First-principles data

At the PBEsol level, monoclinic Sr6S5Se [C2/m] shows a lowest q = 0 optical phonon frequency ν_opt (minus sign if imaginary) of 96.98 1/cm, a ⟨ε_∞⟩ of 4.941, an isotropic average of the lattice thermal conductivity tensor at 300 K of 6.978 W/m-K, a lattice thermal conductivity (κ_xx + κ_yy + κ_zz)/3 at 300 K with one isotope per element of 7.040 W/m-K and a zero-frequency electronic refractive index (directional average) of 2.223.
According to HSE06, chalcopyrite AgGaS2 [I-42d] has a lowest q = 0 optical phonon frequency ν_opt (minus sign if imaginary) of 40.37 1/cm.
According to PBEsol, tetragonal Al2PtPd [P4/mmm] has a lowest q = 0 optical phonon frequency ν_opt (minus sign if imaginary) of 74.81 1/cm.
According to PBEsol, tetragonal Si7C [P-4m2] (-1.6% isotropic strain within the (110) plane) has a lowest q = 0 optical phonon frequency ν_opt (minus sign if imaginary) of 92.84 1/cm, an isotropic average of the lattice thermal conductivity tensor at 300 K of 32.77 W/m-K, a κ_L (⊥ c, 300 K) of 36.72 W/m-K, a lattice contribution to the c-axis thermal conductivity at 300 K of 24.87 W/m-K and a lattice thermal conductivity (κ_xx + κ_yy + κ_zz)/3 at 300 K with one isotope per element of 33.59 W/m-K.
At the SevenNet-l3i5 (machine-learned potential) level, Hf2GaC [R-3m] (+1.5% uniaxial strain along [11-20]) shows a lowest q = 0 optical phonon frequency ν_opt (minus sign if imaginary) of 103.8 1/cm.
At the HSE06 level, A-type Y2O3 [P-3m1] shows a lowest q = 0 optical phonon frequency ν_opt (minus sign if imaginary) of 140.8 1/cm.
According to PET-OMat-S (machine-learned potential), trigonal PbSi2CGe2 [P3m1] has a lowest q = 0 optical phonon frequency ν_opt (minus sign if imaginary) of 54.30 1/cm.
According to rVV10, trigonal Mo4S2Se5Te [P3m1] has a lowest q = 0 optical phonon frequency ν_opt (minus sign if imaginary) of 14.70 1/cm.